Calculations on TaNbO5 (Pm) with DFT-PBEsol yield an E_f of -2.80 eV atom⁻¹. Calculations on Ag7In3 (P3m1) (-0.75% biaxial strain in the (0001) plane) with LDA (VWN) yield a near-Fermi-level density of states (DOS, window half-width ≈ 0.2 eV) of 0.329 states/eV per atom.